Computed values

crystal	case	method	remark	result
atomic O adsorbed on α-cristobalite SiO2(101) with 4.9 Si-H per nm²	coverage of 0.61 nm⁻²	r2SCAN+rVV10	at best metastable, as a reacted form is lower in r2SCAN+rVV10; a bond of the surface opens	shortest bond from adsorbate O to surface Si 1.67 Å; shortest bond from adsorbate O to surface O 1.49 Å
SiHOC(CH₃)(CHC(CH₃)(O)) on the Co/Si termination of CoSi(100)	-	rev-vdW-DF2	-	shortest bond from adsorbate O to surface Si 1.81 Å; shortest bond from adsorbate C to surface Co 2.08 Å; shortest bond from adsorbate Si to surface Co 2.25 Å; shortest bond from adsorbate Si to surface Si 2.42 Å; shortest bond from adsorbate H to surface Co 1.74 Å; longest C-C bond length within the adsorbate 1.51 Å